Simulation summary

## beta-trisilicon tetranitride, pair made of C incorporated on the Si sublattice and Ti incorporated on the Si sublattice, μ$_{tot}$(q = -2) = 0 μB, μ$_{tot}$(q = -3) = 1 μB, q = -2 in a metastable atomic configuration
hybrid DFT (HSE06) results
remark: it has rearranged away from the named sites; such values missed their lab check
PL FWHM (0 K, hole capture, initial charge -3): 0.55 eV

## hafnium(IV) silicate in I4$_1$/amd, Rh incorporated on the Si sublattice
hybrid DFT (HSE06) results
remark: less sure for a partly filled d or f shell; the host's gap may be too narrow
(+2/+1) thermodynamic transition level above the valence band edge: 0.52 eV
(+2/+1) thermodynamic transition level below the conduction band edge: 6.72 eV
(+1/0) thermodynamic transition level above the valence band edge: 1.71 eV
(+1/0) thermodynamic transition level below the conduction band edge: 5.53 eV
(0/-1) thermodynamic transition level above the valence band edge: 3.26 eV
(0/-1) thermodynamic transition level below the conduction band edge: 3.98 eV

## bare Co(0001) surface, O atom (in CO; bonded to C) of reacted COS (split into CO (on Co) and S (on Co)), adsorbate coverage of 1.19 per nm²
RPBE ΔSCF on r2SCAN+rVV10 geometries results
remark: its lab check passed, but had no case like this; other products may be lower
O 1s core-level binding energy (CLBE, Fermi-level reference, aligned to one measured peak): 530.72 eV

## amorphous phase of Y$_2$O$_3$, reaction Y-O + NH3 → Y-NH2 + H-O of one molecule with one Y-O bond, transition state at one 2.19 Å bond chosen for its low TS energy, attacked Y coordinated by 6 O, leaving O by 3 Y at 113° and 124° to that bond
r2SCAN+rVV10 results
remark: a learned potential made the glass; other bonds change too; the attacked bond doesn't fully break
imaginary frequency (rest of the glass fixed): 422 cm⁻¹
distance between the attacked Y and the leaving O: 2.34 angstrom
distance between the attacked Y and the N of the molecule: 2.70 angstrom
separation between the incoming molecule's N and the transferred H: 1.37 angstrom
r(leaving O···transferred H): 1.14 angstrom

## NiSi in Pnma, randomly placed W atoms on Ni sites, 3.1 per 100 lattice sites, or 6% of the Ni sites, atoms at rest, averaged over directions
r2SCAN + Kubo-Greenwood on PBEsol geometries results
residual electrical resistivity: 74.8 μΩ·cm
residual resistivity per unit defect concentration: 24 μΩ cm per % of sites

## amorphous In-Zn oxide (In:Zn = 1:2), O atom (of a hydroxyl; neighbours Zn at 1.98 Å (which has 4 O), Zn at 2.07 Å (4 O), Zn at 2.08 Å (4 O); H at 1.003 Å; 1.0 Å from the defect) at interstitial H (charge -1; as a hydroxyl; nearest metals Zn at 2.2 Å, Zn at 2.4 Å, Zn at 2.5 Å, Zn at 2.5 Å and Zn at 2.6 Å)
LAK ΔSCF on r2SCAN geometries results
remark: a learned potential made the glass; it may ionize in a larger cell; metals trap two of the electrons, and in HSE06 such forms are almost never as stable as charge +1; includes a lasting rearrangement of the glass; without the cell's charged background, about 0.2 eV higher per unit of positive charge
ΔE$_B$(O 1s) with respect to the pristine-film O average: 1.66 eV

## interstitial Rh in amorphous GeS$_2$, q = 0, average of the lowest-energy sites of the cells
DFT (r2SCAN) results
remark: a learned potential made the glass; the guest binds to a flaw of the glass in some cells
Bader charge of Rh: 0.19 e
net magnetic moment (spin): 1 Bohr magnetons

## zirconium boride in P6/mmm, F interstitial, F incorporated from HF with loss of H$_2$, at its preferred site coordinated to 3 Zr and 8 B
DFT (r2SCAN) results
remark: not checked against measurements
E$_{sol}$ (no ZPE): 5.47 eV
E$_{sol}$ (with ZPE): 5.45 eV

## aluminium nitride in P6$_3$mc, cleavage along a (10$\bar{1}$0) plane decorated with Fe interstitials, wurtzite-type, 1 Fe per 4 planar primitive cells (1.62 at./nm²), electrically neutral cell, fracture through the 1.79 Å gap between atomic planes, Al and N in the outermost layer of each face
DFT (r2SCAN) results
unrelaxed cleavage energy at full separation: 5.132 J m-2

## indium gallium oxide (amorphous, 2 In per 1 Ga), O atom (bonded to 3 In and 1 Ga; 3.74 Å from the defect) at an O vacancy (charge +2; the missing O was bonded to 4 In; nearest metals In at 1.8 Å, In at 2.3 Å, In at 2.5 Å, In at 2.8 Å and Ga at 3.5 Å)
DFT (r2SCAN) results
remark: not checked against measurements; a learned potential made the glass; includes a lasting rearrangement of the glass; without the cell's charged background, about 0.2 eV higher per unit of positive charge; with the core hole its sign may differ
O 1s binding energy shift in the initial-state approximation, relative to the O mean in the pristine film: 0.27 eV
defect-induced initial-state shift in the O 1s binding energy of the same atom: 0.00 eV

## MFM capacitor at V = 0 (film: Pca21 Hf$_{0.5}$Zr$_{0.5}$O$_2$ (001), both electrodes: W (110)), 8 cation planes, ordered alloy film, bcc W strained in-plane to the film, monodomain with abrupt interfaces, P from cubic fluorite, top electrode's first atomic layer swapped entirely for Ta, up-polarized (toward the top interface)
TASK on r2SCAN+rVV10 geometries results
remark: not checked against measurements
ΔΦ$_B$,n,top relative to the unmodified interface: -0.71 eV

## clean InP(110), neutral S atom on P's site, 1.47 nm² cell
rev-vdW-DF2//r2SCAN+rVV10 results
remark: r2SCAN+rVV10 missed its lab check; may include the trapping of the dopant's carrier
surface segregation energy referenced to layer 6, negative if favored: -0.74 eV
E(layer 2) − E(layer 6): -0.31 eV
subsurface segregation energy from layer 6 to layer 3, negative if favored: -0.11 eV
energy change on moving the atom from the sixth to the fourth layer: -0.08 eV

## zinc blende indium monophosphide, pair made of S incorporated on the P sublattice and a vacant In site, charge 0, spin 1, about Cs symmetry, nucleus: P with 3 In at 2.55 to 2.56 Å, with the most spin, mean of 2 alike
hybrid DFT (HSE06) results
remark: the ground state is unsure
spin-up minus spin-down electron count in the atom's Voronoi cell: 0.769 electrons
local s-channel spin population (PAW-sphere projection): 0.019 electrons
l = 1 component of the spin population in the atom's PAW sphere: 0.378 electrons
d contribution to the site's PAW-sphere spin magnetisation: -0.001 electrons

## Cl loss from Si$_2$Cl$_6$* to give SiCl$_2$SiCl$_3$* and Cl* on the Si-terminated (110) facet of Mo$_3$Si already carrying 8.9 Si adatoms per nm², simulation cell of 1.35 nm² in the surface plane
RPBE//rev-vdW-DF2 results
remark: the saddle is mainly another motion than the bond's breaking
E$_a$,app (from the gas-phase reactant): 1.23 eV

## 4H-carborundum, pair made of Ti incorporated on the Si sublattice and a N interstitial, 4H polytype, charge 0, spin 1/2, on the quasi-cubic site of Si, about Cs symmetry, nucleus: C with 4 Si at 1.85 to 1.90 Å, 2.56 Å from the atom with the most spin, mean of 2 alike
r2SCAN on HSE06 geometries results
remark: in a test radical the isotropic part was over 25% off the all-electron value
carbon-13 contact hyperfine coupling: 21.0 MHz
axial component b of the carbon-13 hyperfine tensor (A∥ = a + 2b): 3.93 MHz

## perovskite (SrTiO$_3$)_8 containing 6 Sr-site Nd and 6 Ti-site Al, one quasi-random cell, stress-free, space group Amm2, pseudocubic axes a ≤ b ≤ c
DFT-PBEsol results
remark: the same calculation in r2SCAN+rVV10 missed its lab check; omits the quantum motion that keeps real SrTiO3 non-polar
soft-mode frequency (E ∥ a): 170 cm⁻¹
frequency of the soft mode polarized along b: 21 cm⁻¹
ω$_{soft}$ (E ∥ c): 21 cm⁻¹
Δε$_{soft}$/ε$_{ion}$ along a: 0.20
proportion of the ionic dielectric response along b arising from the soft phonon: 0.13
fraction of the c-axis ionic permittivity due to the soft mode: 0.13